Formula	Symmetry	Case	Method	Remark	Isotropic ¹³C hyperfine coupling a [MHz]	Axial ¹³C hyperfine coupling b (A∥ = a + 2b) [MHz]
cubic carbon (C)	#227	substitutional N impurity (N_C), charge 0, spin 1/2, about C3v symmetry, nucleus: C with 4 C at 1.54 to 1.55 Å, 2.52 Å from the atom with the most spin, mean of 6 alike	r2SCAN on HSE06 geometries	in a test radical the isotropic part was over 25% off the all-electron value	10.2	1.19